| Compound | Space group | Case | Theory | Change in volume [%] |
|---|---|---|---|---|
| tetragonal Sc₆AlN₇ | I4/mmm | under 4.5 GPa pressure | r²SCAN | -1.991 |
| Cu2ZnSnS4 | I-4 | at 4 GPa | HSE06 | -4.828 |
| trigonal Ga₆NP₄As | P3m1 | under 5 GPa pressure | r²SCAN | -4.850 |
| monoclinic C₇H₈Se | P2₁ | under 2 GPa pressure | r²SCAN+D3(BJ) | -12.66 |
| rhombohedral ordered Ta₀.₂Nb₀.₈N | R-3m | under 6 GPa pressure | r²SCAN | -1.761 |
| tetragonal YAg₂Ga₂ | I4/mmm | under 10 GPa pressure | r²SCAN | -8.443 |
| tetragonal Hf₃Ge₂ | P4/mbm | under 7.5 GPa pressure | r²SCAN | -4.760 |
| hexagonal Y₃Ir₂AgIn₃ | P-62m | under 8 GPa pressure | r²SCAN | -6.498 |